DFT results

HSE06 on r2SCAN+rVV10 geometries gives wurtzite ZnO doped with 33.3% Mn on the cation sites (0 GPa, one Zn$_{32}$Mn$_{16}$O$_{48}$ quasirandom supercell, lowest of the unconstrained ferroelectric switching paths found, 48 formula units) (remark: an electronic state is unsure; a structure has almost no gap, so the k-mesh may be too coarse) a computed VBM–CBM gap (at the transition state) of 0.85 eV.

HISS gives Ir replacing Ga in 3C-GaP (overall spin moment 1 μB when the defect charge is +1, 0 μB when it is 0) (remark: the spin is unsure; a lower electronic state was found; such values missed their lab check) a vertical luminescence energy for conduction-band electron capture, initial defect charge +1 of 1.53 eV, a vertical defect-to-conduction-band transition energy, initial charge 0 of 2.07 eV, a vertical emission energy for recombination of a valence band hole with the defect in charge state 0 of 0.47 eV and a vertical optical transition energy for hole ionization at q = +1 of 1.02 eV.

r2SCAN+rVV10 predicts that the reaction O-SnMe3* + H2O → O-SnMe2(OH)* + CH4 (co-reactant's ligand exchange; following O-H* + SnMe4 → O-SnMe3* + CH4; the grafted Sn is bonded to one O of the surface) on β-Ga$_{2}$O$_{3}$(010), hydroxylated, terminal OH 5.8 nm⁻², bridging OH 5.8 nm⁻² (surface supercell of 1.37 nm²) has a QTAIM (Bader) charge of the reacting Sn atom at the transition state of 1.87 e, a QTAIM (Bader) charge of the reacting C atom at the transition state of -0.47 e, a QTAIM (Bader) charge of the reacting O atom at the transition state of -1.25 e and a QTAIM (Bader) charge of the reacting H atom at the transition state of 0.39 e.

HSE06 gives As on Si's site next to Te on Si's site in diamond cubic Si in Fd-3m (net spin 1 μB at charge +2 and 0 μB at charge +1) (remark: it has rearranged away from the named sites; the pair isn't bound at some charges; one vibration describes it poorly; such values missed their lab check) a HR factor, q = +2, starting at the q = +1 geometry of 36, a ħΩ (charge +2, +2/+1 configuration coordinate) of 12 meV, a HR factor, q = +1, starting at the q = +2 geometry of 23, a ħΩ (charge +1, +2/+1 configuration coordinate) of 13 meV and an emission FWHM at 0 K for electron capture in charge state +2 of 0.07 eV.

rev-vdW-DF2 gives H2 adsorbed on Rh(111) precovered with 2.5 Me-amd per nm² (1.57 nm² cell, Me-amd: N,N'-dimethylacetamidinate) (remark: it may split as it lands) a d(H_ads–Rh_surf), shortest of 1.68 Å and a H-H bond length of the adsorbed species of 0.95 Å.

HSE06 predicts that S on N's site next to Zr on Al's site in wurtzite AlN in P63mc (charge 0, spin 1, about C3v symmetry, nucleus: N with 3 Al at 1.83 to 1.87 Å and 1 Zr at 2.12 Å, 2.12 Å from the atom with the most spin, mean of 3 alike) has a p-orbital spin population in the atom's PAW sphere of 0.008 electrons.

r2SCAN on r2SCAN+rVV10 geometries gives a surface O atom (bonded to H and Zn; accepting an H bond from N; 0.7 Å above the adsorbate-free surface's top heavy atom) beside the adsorbed product of the step OH* + N2H4 → NHNH2* + H2O on hydroxylated w-ZnO(0001) with a bridging OH coverage of 5.6 nm⁻² (adsorbate coverage of 0.92 per nm²) (remark: the slab has an unscreened polarization field; the product may have lower forms) a Bader charge on O in the ground state of -1.27 e and an atoms-in-molecules (AIM) charge on O with the core vacancy present and its charge counted of -0.78 e.

HSE06 predicts that the molecular O$_{2}$ interstitial defect in amorphous GaZnO (Ga/Zn = 1/1) (located by a void, where at net charge 0 it sits as triplet molecular O$_{2}$, one end forming a 2.33 Å Zn–O bond and the other O free of metal bonds) (remark: a learned potential made the glass; not checked against measurements, and a related check on crystals missed; one site in one model; includes a lasting rearrangement of the glass) has a correlation energy U including structural relaxation of 0.58 eV.